First-principles data

Compound; Space group; System; Functional; Result; observed
AlGa2NO7; Cm; -; HSE; theoretical min. direct gap 4.393 eV; -
La2Sc2InN5; R3m; -; HISS; theoretical min. direct gap 1.883 eV; -
tetragonal PtS; -; -0.5% uniaxial strain parallel to [100]; revTPSS; theoretical min. direct gap 0.518 eV; PtS (tetragonal, B17, P42/mmc): band gap 0.64 eV (polycrystal, thermal gap, p-type)
YPb2NbO6; C2/m; -; M06-SX; theoretical min. direct gap 3.502 eV; -
Sr2AgAuO4; C2/m; -0.5% biaxial strain in the (100) plane; DD-RSH-CAM; theoretical min. direct gap 2.290 eV; -
Cu2ZnSiS2Se2; Fmm2; at 2 GPa; HSE; theoretical min. direct gap 2.070 eV; -
In3GaSe3S; Cm; +1% uniaxial strain along [001]; DFT-LDA; theoretical min. direct gap 0.342 eV; -
AlB2N3; Cmc21; at 8 GPa; GW (G0W0 from r²SCAN); theoretical min. direct gap 6.535 eV; -
Rb2HfCl2Br4; C2/m; -; LAK; theoretical min. direct gap 3.812 eV; -
delafossite YCuO2; R-3m; -1% equibiaxial strain in (11-20); HSE; "theoretical min. direct gap 3.996 eV; E_strained − E_unstrained 2.599 meV per atom; mean in-plane normal stress in the tension-positive convention -2.728 GPa"; -
InGa2As3; C2/m; -; HSE; theoretical min. direct gap 0.842 eV; -
CaHgO2; R-3m; +4.5% uniaxial strain along [11-20]; GGA-PBEsol; theoretical min. direct gap 2.826 eV; -
Li2CaThTe4; P2/m; -; optB86b-vdW; theoretical min. direct gap 1.097 eV; -
SrMgBeN2; I4mm; -; HSE12s; "theoretical min. direct gap 1.368 eV; reciprocal of the direction-averaged inverse hole effective mass 0.691 m_0"; -
BeZn3S4; P-43m; -; ωB97X; theoretical min. direct gap 8.704 eV; -
CuGa3P2Se2; P-4m2; lattice parameters set to CuAl3P2Se2 values; HSEsol; theoretical min. direct gap 1.506 eV; -
Ba2AgAs; Fm-3m; -; HSE03; theoretical min. direct gap 0.756 eV; -
Sr3PbSe4; P4/mmm; +1% equibiaxial strain in (001); HSE; theoretical min. direct gap 1.834 eV; -
Y2Se3; C2/m; -; ωB97X; theoretical min. direct gap 6.996 eV; -
BaAl2Se4; I422; -; TASK; theoretical min. direct gap 4.954 eV; -
Ca2Al2O5; Ima2; -; HSE; theoretical min. direct gap 5.304 eV; -
GaAl2PAs2; I-4m2; -; GGA-PBEsol; theoretical min. direct gap 1.331 eV; -
YScAl2N4; C2/m; +1.2% equibiaxial strain in (010); HSE; theoretical min. direct gap 2.682 eV; -
zinc-blende LiF; F-43m; -; HSE; theoretical min. direct gap 10.03 eV; LiF (Fm-3m): band gap 13.6 eV (direct)
Lu3AgO6; P2/m; -; r²SCAN; theoretical min. direct gap 1.168 eV; -
CaCd2Sb2; P-3m1; -; M06-HF; theoretical min. direct gap 5.447 eV; -
K2TeS3; Cc; -; HSE; theoretical min. direct gap 3.303 eV; -
AgAuCaGeTe4; I-4; -; GAM; theoretical min. direct gap 0.287 eV; -
RbNaAg2Se2; P-3m1; -; LMBJ; theoretical min. direct gap 1.322 eV; -
Mg3MoP4; Pmn21; +0.5% uniaxial strain parallel to [100]; HSE; "theoretical min. direct gap 1.486 eV; E_strained − E_unstrained 0.080 meV per atom; σ (uniaxial, tension positive) 0.211 GPa"; -
ZrSn2S3Se3; P3m1; -; DD-r²SCANH; theoretical min. direct gap 1.871 eV; -
MgCdS2; P3m1; -; RS-DDH; theoretical min. direct gap 3.363 eV; -